Computed values

formula	symmetry	case	method	remark	result
AgP2VSe6	C2	sheet, 1 layer	rev-vdW-DF2	doubtful: the cell's symmetry or starting geometry may have kept it from a lower structure	density of states within about 0.2 eV of the Fermi energy 0.504 states/eV per atom; DOS spin polarization near E$_{F}$ 99.99 %
cobalt nickel silicide (CoNiSi$_{2}$)	P2$_{1}$	(100) face, slab thickness = 13.2 Å	DFT-PBEsol	-	density of states within about 0.2 eV of the Fermi energy 0.343 states/eV per atom
Ti$_{2}$HfCN$_{2}$	Imm2	(010) face, slab thickness = 4.3 Å	DFT-r2SCAN	doubtful	density of states within about 0.2 eV of the Fermi energy 0.477 states/eV per atom
InGa2PSb2	P3m1	-	DFT-PBE	-	density of states within about 0.2 eV of the Fermi energy 0.102 states/eV per atom
GdSb (gadolinium antimonide)	Fm$\bar{3}$m	(001) face, slab thickness = 9.2 Å	DFT (LDA)	doubtful	density of states within about 0.2 eV of the Fermi energy 0.248 states/eV per atom; DOS spin polarization near E$_{F}$ -25.96 %
TiTaAl4	Amm2	(010) surface, 7.8 Å film	DFT-PBEsol	-	density of states within about 0.2 eV of the Fermi energy 0.509 states/eV per atom
C40 tantalum disilicide	P6$_{2}$22	(0001) face, slab thickness = 8.8 Å	DFT-PBEsol	-	density of states within about 0.2 eV of the Fermi energy 0.785 states/eV per atom
Ba$_{2}$N (dibarium nitride)	R$\bar{3}$m	(10$\bar{1}$1) face, slab thickness = 10.1 Å	DFT-PBEsol	-	density of states within about 0.2 eV of the Fermi energy 0.551 states/eV per atom